At the r2SCAN + Kubo-Greenwood on PBEsol geometries level, Ti60B15N25 in the amorphous state (quenched from the liquid, stationary atoms) (remark: this method missed its lab check on glasses; some light atoms bonded to each other; a learned potential made the glass) shows a residual resistivity of 233 μΩ cm.

According to LAK on r2SCAN geometries, an O atom (bonded to 4 In; 2.84 Å from the defect) at an O vacancy with one H 2.5 Å away (charge -1; as H on metal; the missing O was bonded to 1 In and 2 Zn; the metals nearest to the vacant site are Zn at 1.2 Å, In at 1.9 Å, Zn at 2.8 Å, Ga at 3.1 Å and Ga at 3.4 Å) in amorphous InGaZnO4 of low density (5.24 g/cm³) (remark: such values missed their lab check; a learned potential made the glass; metals trap two of the electrons, and in HSE06 such forms are almost never as stable as charge +1) has a quadrupole coupling C_Q of ¹⁷O of 2.22 MHz.

At the r2SCAN level, an α-In2Se3-type monolayer of Al2SeTe2 (Se-Al-Te-Al-Te from the bottom) (the polar form is the one with its fourfold metal below, in a form that is polar, but stacked as AbBaC, on the polar form's lattice) (remark: not checked against measurements) shows an energy relative to the polar form of -9.62 meV per 5-atom cell.

According to r2SCAN+rVV10, a C atom (bonded to 3 H and Si; one of 3 alike) of intact adsorbed SiHMe3 on uncovered, distorted (100) face of TaN in its cubic phase (adsorption density 0.65 nm⁻²) (remark: the thin slab distorts; the surface is metastable, as it has a lower form; at best metastable, as a reacted form is lower) has a shortest bond length C-H of 1.09 Å, a longest bond length C-H of 1.10 Å, a bond length C-Si of 1.86 Å and a height above the adsorbate-free surface's top heavy atom of 2.6 Å.